Q: What does r2SCAN+rVV10 give for the etch step (*O)(*Si)(*SiCl)SiCl + HCl(g) → (*Si)(*SiCl)SiCl2···*OH (HCl adding across the Si-O back bond; O inserted in one of its back bonds) on Cl-terminated Si(100)-(2×1) (one Cl per dimer atom) (computational cell spanning 1.18 nm² in the surface plane)?
A: The Si-Cl distance at the transition state (a bond that the reaction forms) is 2.56 Å, the O-H distance at the transition state (a bond that the reaction forms) is 1.00 Å and the Cl-H distance at the transition state (a bond that the reaction breaks) is 2.14 Å.

Q: What does r2SCAN+rVV10 give for the etch step (*O)2SiF2 + Cl2(g) → (*O)SiClF2 + *OCl (Cl2 breaking the Si-O back bond; once the site has reacted with 1 HF) on a-SiO₂ (1.4 free OH nm⁻²) (cleavage of the 1.59 Å bond of the Si initially coordinated by F at 1.58 and 1.58 Å and O at 1.59 and 1.60 Å, cell area 1.45 nm²) (remark: one patch of a glass that a learned potential made; one site of one small amorphous model; the surface is metastable, as it has a lower form)?
A: The Si-Cl distance at the transition state (a bond that the reaction forms) is 2.82 Å, the O-Cl distance at the transition state (a bond that the reaction forms) is 1.89 Å, the Cl-Cl distance at the transition state (a bond that the reaction breaks) is 2.29 Å and the Si-O distance at the transition state (a bond that the reaction breaks) is 2.93 Å.